We ran r²SCAN on trigonal Bi2InGaC2O2 (P3m1, no. 156) (remark: doubtful) and found that its electron effective mass is 0.22 mₑ.